{"compound": "methylated amorphous SiO2 as a model for SiOCH, with 2.8 Si–CH3 nm⁻² and 1.4 OH nm⁻²", "system": "reaction O-H* + Ru(EtCp)2 → O-Ru(EtCp)* + EtCpH (Ru(EtCp)2 = bis(ethylcyclopentadienyl)ruthenium) at a full inhibitor layer of (tert-butyl)(dimethylamino)dimethylsilane (bound by SiMe2(tBu)(NMe2) + H* → SiC6H15* + C2H7N; 0.7 per nm²), surface cell area 1.45 nm²", "method": "r²SCAN+rVV10", "remark": "one patch of a glass that a learned potential made; the slab may have a lower form", "reacting H–C bond distance at the saddle point [Å]": 1.35, "reacting Ru–O bond distance at the saddle point [Å]": 2.15, "reacting O–H bond distance at the saddle point [Å]": 1.26, "shortest of 5 reacting Ru–C distances in the TS geometry [Å]": 2.25, "reacting Ru-C distance at the transition state, longest of 5 [Å]": 3.07}